First-principles data

formula & space group & case & functional & remark & result \\
\hline
cubic Ba₂HfFeO₆ & Fm-3m & - & PBEsol+SOC & - & magnetic moment per atom 0.2 Bohr magnetons per atom \\
monoclinic NbAl₆ & C2/m & - & TM & - & DOS within ~0.2 eV of EF 0.489 states/eV per atom \\
BeCd2Se2Te & P3m1 & - & HSE06 hybrid DFT & - & electron band mass 0.14 m0 \\
cubic IrCu & Pm-3m & - & r2SCAN+SOC & - & magnetic moment per atom 0.4 Bohr magnetons per atom \\
rhombohedral SmCsSe₂ & R-3m & - & GGA-PBEsol & - & magnetic moment per atom 1.2 Bohr magnetons per atom \\
orthorhombic VAg₂ & Immm & - & DFT-LDA & not the ground state; doubtful & DOS within ~0.2 eV of EF 1.153 states/eV per atom; mean Fermi velocity ⟨vF⟩ 1.976 10⁵ m/s \\
LaAlF6 & Fm-3m & -1% uniaxial strain along [110] & DD-RSH-CAM & - & calculated energy gap 14.1 eV \\
tetragonal KLiZnS₂ & I-4m2 & - & HSE06 hybrid DFT & - & cell volume per atom 21 Å³ per atom \\
ZrMo3S7Te & P3m1 & - & r2SCAN+D3(BJ) & - & DOS within ~0.4 eV of EF 0.171 states/eV per atom \\
rhombohedral Ga₅P₂AsSb₂ & R3m & - & PET-MAD-S 1.6 (machine-learned potential) & - & cell volume per atom 24 Å³ per atom \\
tetragonal Am₂O₂BrCl & P4mm & - & GGA-PBEsol & - & maximum site-projected spin moment 6.024 μ_B \\
Rb2K2SnBi2 & R-3m & - & DFT-LDA & - & calculated energy gap 0.0 eV \\
tetragonal WPd₃ & P4/mmm & - & TPSS & - & DOS within ~0.2 eV of EF 0.777 states/eV per atom; mean Fermi velocity ⟨vF⟩ 4.693 10⁵ m/s \\
monoclinic Sn₃Se₄ & C2/m & - & PET-OMAD-S (machine-learned potential) & - & cell volume per atom 27 Å³ per atom \\
Ag5Si & C2/m & - & SevenNet-l3i5 (machine-learned potential) & - & formation enthalpy 0.1 eV per atom \\
Rh5GaAs & P4/mmm & - & r2SCAN meta-GGA & - & crystal density 10.71 g/cm^3; mean nearest-neighbour distance 2.518 Å; cell parameter a 4.009 Å; c 6.361 Å; average Rh-site bond length (first coordination sphere) 2.698 Å \\